DFT results

We ran r²SCAN on Ir in Pt at 700 K and found that its minimum segregation energy is -0.129 eV and its solute-induced volume change ΔV per solute atom is -1.12 Å³.
We ran r²SCAN on Au-doped Pt at 500 K and found that its minimum segregation energy is -0.383 eV and its solute-induced volume change ΔV per solute atom is 1.98 Å³.
When Pb-doped Pt at 500 K is calculated with r²SCAN, the minimum segregation energy is -1.03 eV and the solute-induced volume change ΔV per solute atom is 6.91 Å³.
When Ru in Al at 400 K is calculated with r²SCAN, the minimum segregation energy is -0.571 eV and the solute-induced volume change ΔV per solute atom is -7.59 Å³.